Computed values

rev-vdW-DF2//r2SCAN+rVV10 gives the etch step (*N)2SiF2 + HF(g) → (*N)SiF3 + *NH (HF breaking the Si-N back bond; once the site has reacted with 1 HF; the site also has a dative bond to *NH2) on β-phase Si$_{3}$N$_{4}$ (0001) surface functionalized with fluorine at 6.0 atoms/nm² and NH at 6.0 groups/nm² (lateral cell size: 1.50 nm²) (remark: r2SCAN+rVV10 missed its lab check on barriers; other bonds change too) a reverse barrier height of 2.07 eV. RPBE//rev-vdW-DF2 predicts that the reaction MoHOCl2* → MoOCl2* + H* on Mo(110) (remark: this method puts whole depositions too far uphill; a pose with a barely broken bond is lower) has a ΔE$_{rxn}$ (species adsorbed separately) of -0.31 eV. RPBE//r2SCAN+rVV10 gives the reaction NH2(surface) + 1/2 F2(g) → F(surface) + 1/2 N2(g) + H2(g) on AlN(0001) with a mixed termination of 75% Al–NH$_{2}$ and 25% Al–NH$_{3}$, after F replaces 1.0 × 10¹⁴ NH$_{2}$ per cm² (in-plane supercell area: 1.00 nm2) (remark: not checked against measurements; the polar slab has an unscreened field) a coverage-averaged reaction energy, 0 → this coverage of -3.82 eV. PBEsol gives Pt (space group Fm$\bar{3}$m, #225) (sheared along [100] on (001), cell otherwise free to relax) (remark: sensitive to the electronic smearing) a τ$_{true}$ at shear strain γ = 6.6% of 2.47 GPa, a τ$_{true}$ at shear strain γ = 7% of 2.39 GPa and a τ$_{true}$ at shear strain γ = 10.5% of 0.68 GPa. DD-PBE0 predicts that one N atom replacing one O atom in amorphous In-Ga oxide (In:Ga atomic ratio 2:1) (O site originally coordinated by four In atoms at 2.12, 2.15, 2.24 and 2.26 Å) (remark: a learned potential made the glass; not checked against measurements, and a related check on crystals missed; one site in one model) has an energy of the oxygen vacancy filling reaction with half a molecule of N$_{2}$ (defect charge 0 unfilled and -1 filled, Fermi level at the conduction band minimum, negative if favoured) of -0.13 eV and an energy of the oxygen vacancy filling reaction with half a molecule of N$_{2}$ (defect charge +2 unfilled and -1 filled, Fermi level at the conduction band minimum, negative if favoured) of -0.62 eV. HSE06 ΔSCF on r2SCAN+rVV10 geometries gives an S atom (bonded to H and C, and to Hf of the surface; donating an H bond to O) of intact adsorbed HexSH on hydroxylated ($\bar{1}$11) surface of monoclinic HfO$_{2}$ with 2.3 terminal and 2.3 bridging OH groups per nm² (areal coverage of 0.76 per square nanometer) (remark: its lab check passed, but had no case like this) a S 2p3/2 core ionization energy (relative to the vacuum level of the surface with no adsorbate, calibrated using one experimental peak) of 168.33 eV. a mean-field microkinetic model on r2SCAN+rVV10//rev-vdW-DF2 (worse than guessing on published processes) gives thermal-mode ALD Ru on Ru(0001) (precursor: Ru(PF$_{3}$)$_{5}$, co-reactant: H$_{2}$) (doses: 10 Pa for 2 s then 100 Pa for 10 s, with 5 s purges) (remark: this model missed its lab check; no growth of Ru; that may be false, as this functional puts deposition too far uphill) a net Ru loading per cycle at T = 100 °C of 0.00 atoms/nm², a net Ru loading per cycle at T = 200 °C of 0.00 atoms/nm², a net Ru loading per cycle at T = 300 °C of 0.00 atoms/nm² and a net Ru loading per cycle at T = 400 °C of 0.00 atoms/nm². r2SCAN+SOC predicts that ScRuSi (space group P-62m) (r2SCAN structure) has a ballistic-limit conductance per cross-sectional area, current crossing the (0001) plane of 0.388 ×10¹⁵ S/m², a ballistic-limit conductance per cross-sectional area, current crossing the (10$\bar{1}$0) plane of 0.0817 ×10¹⁵ S/m², a ballistic-limit conductance per cross-sectional area, current crossing the (11$\bar{2}$0) plane of 0.0807 ×10¹⁵ S/m² and a ballistic-limit conductance per cross-sectional area, current crossing the (10$\bar{1}$1) plane of 0.339 ×10¹⁵ S/m². HSE06 + Boltzmann transport with a constant mean free path gives the Ni-Au-Sn compound Ni$_{2}$AuSn$_{4}$ (space group R$\bar{3}$m, #166) (r2SCAN-optimized geometry) (remark: not checked against measurements) an orbital contribution to the transverse MR ratio (3-axis avg., B·λ = 100 T·nm) of 1.8 %, an orbital contribution to the transverse MR ratio (3-axis avg., B·λ = 1000 T·nm) of 48 %, an orbital contribution to the longitudinal magnetoresistance at Bλ = 100 T nm, averaged over x, y and z of 1.1 % and an orbital contribution to the longitudinal magnetoresistance at Bλ = 1000 T nm, averaged over x, y and z of 27 %. r2SCAN+rVV10 gives aluminum-substituted tetragonal ZrO$_{2}$ (P42/nmc) with a cation doping level of 6.25%, a compensating vacancy concentration of 1.56% of O sites and sequential dopant filling of adjacent cation layers parallel to (010) of the ferroelectric phase (no external stress, supercell composition Zr$_{30}$Al$_{2}$O$_{63}$) a V/N$_{cation}$ of 33.02 Å³. r2SCAN+rVV10 predicts that polar orthorhombic (Pca21) HfO2 with La on 12.5% of the cation sites and compensating vacancies on 3.12% of the O sites (stress-free, one quasi-random Hf28La4O62 cell, uniform polarization reversal with oxygen crossing the cation planes, through Pbcm) (remark: includes an atom's hop to another site) has a mean anion displacement relative to the cations of 0.816 angstrom and a mean effective charge of an anion over its switching displacement of -2.02 e. ωB97X-D3(BJ) gives gaseous Si(OMe)3(O2CH)⁻ (doublet, anion of: (formato)trimethoxysilane) (remark: the ion is at best metastable) a maximum Hirshfeld spin population on a single methoxide ligand of 0.01 and a Hirshfeld spin population on the formato ligand of 0.94. rev-vdW-DF2//r2SCAN+rVV10 predicts that the etch step HBr(g) → Br (on 1 Ti) + H (on 1 O) (HBr splitting its H-Br bond, starting over Ti and O) on hydroxylated anatase TiO$_{2}$(001) carrying 4.7 singly coordinated OH per nm² (in-plane supercell area: 1.28 nm2) (remark: not checked against measurements) has a reaction barrier with respect to the adsorbed reactant of 0.18 eV, an E$_{TS}$ relative to the separated reactants of -0.05 eV, an activation energy of the reverse reaction of 0.32 eV and a max_(i<j) (E$_{j}$ − E$_{i}$) along the reaction path of 0.18 eV. r2SCAN gives the (110) surface plane of Nb-Al compound NbAl$_{3}$ (space group I4/mmm, #139) (D022 structure, 16.3 Å slab, relaxed in the 1×1 cell, cut between atomic planes 1.35 Å apart, with Al outermost on one side and Nb and Al on the other, on the side cut with Nb and Al outermost, for the Al atom 0.01 Å below the outermost atom) (remark: r2SCAN probably overstates the clean faces' magnetism) an atomic displacement along the outward surface normal from the bulk-truncated position of -0.02 angstrom, a magnitude of the lateral shift from the unrelaxed bulk position of 0.22 angstrom, a Bader effective charge Q of 0.04 e and a minimum Al-Al distance of 2.71 angstrom. rev-vdW-DF2 predicts that 5-ML WS$_{2}$ with AbA/BcB/AbA/CaC/AbA interlayer registry (stacking sequence read from the bottom up, capital letters denote anions) (remark: not checked against measurements) has an interlayer distance between the facing atomic planes of layers 1 and 2 from the bottom of 3.051 angstrom, an interlayer distance between the facing atomic planes of layers 2 and 3 from the bottom of 3.050 angstrom, an interlayer distance between the facing atomic planes of layers 3 and 4 from the bottom of 3.050 angstrom and an interlayer distance between the facing atomic planes of layers 4 and 5 from the bottom of 3.051 angstrom. rev-vdW-DF2 predicts that CH$_{3}$NCCH adsorbed on the (010) surface of ScSi with mixed Sc/Si termination (lattice parameters c < a < b) (remark: this method missed its lab check) has a formation energy taking CH$_{4}$(g), NH$_{3}$(g) and H$_{2}$(g) as reference states of 2.59 eV. HSE06 gives La$_{\mathrm{Zr}}$ in ordered Hf$_{0.5}$Zr$_{0.5}$O$_{2}$ (space group Pc, #7) (polar orthorhombic phase, Hf and Zr in alternate (001) planes, charge +1, spin 1, about C1 symmetry, nucleus: Hf with 7 O at 2.02 to 2.31 Å, 5.14 Å from the atom with the most spin) (remark: a lower, rearranged state exists; the defect's images may have set the spin's place; the isotropic part lacks core polarization) an isotropic component of the ¹⁷⁷Hf hyperfine tensor of -12.9 MHz and a ¹⁷⁷Hf anisotropic hyperfine parameter b (A∥ = a + 2b) of -0.53 MHz. PBEsol on r2SCAN geometries predicts that a vacancy of Nb in amorphous NbN (mean over sites) (remark: not checked against measurements; a learned potential made the glass; sites were chosen for an easy hop of the host's atom) has an energy to form the vacancy, with the removed Nb atom placed in bulk Nb of 1.73 eV. r2SCAN gives the Ru/a-TaN/Ru junction with an approximately 10 Å film of melt-quenched TaN between hcp Ru(0001) slabs (lowest total energy among 3 small samples, stack order bottom → top, close-packed rows aligned parallel) (remark: a learned potential made the glass) a net Bader charge of the lower Ru normalized to interface area of -0.3 e/nm², a total Bader net charge of the TaN divided by cross-sectional area of 5.2 e/nm² and a Bader charge per area on the upper Ru (positive = electron loss) of -4.9 e/nm². scalar-relativistic Hartree-Fock gives an isolated neutral Se–Ir atom pair (lowest electronic state found, relative to the separated-atom limit) (remark: not checked against measurements) an E$_{int}$ at R = 0.8 Å of 543.3 eV, an E$_{int}$ at R = 0.9 Å of 336.0 eV and an E$_{int}$ at R = 1 Å of 210.9 eV. harmonic transition-state theory on RPBE//rev-vdW-DF2 predicts that WOCl$_{4}$(ads) → WOCl$_{3}$(ads) + Cl(ads) on the W(110) surface (remark: it probably has a faster way to split; no saddle, as the path falls straight to the products) has a base-10 logarithm of the per-site reverse rate constant in s⁻¹ at 300 °C and unit coverages of 0.9 and a log10 of the reactive sticking probability at 300 °C of 0.0. HSE06-D3//r2SCAN+rVV10 gives Si(100)-(2×1) with one NH$_{2}$ and one H on each dimer (NH$_{2}$ all on the same side of the row) and adsorbed HBr (coverage 0.85 per nm², reacted: split into Br (unbound) and H (on N), 1 Br-H bond opened) (remark: not checked against measurements; other products may be lower) a reaction energy for chemisorption from the gas, with reaction at the surface (negative = exothermic) of -1.13 eV. ωB97M-V//ωB97X-D3(BJ) predicts that the reaction POF$_{3}$⁺(g) → POF$_{2}$(g) + F⁺(g) (remark: not checked against measurements) has a D(0 K) of 11.09 eV. PBEsol gives randomly placed Al vacancies in Ni2Al3 (space group P-3m1) (3.0 per 100 lattice sites, or 5% of the Al sites) a Fermi-level DOS per atom of 0.31 states/(eV atom).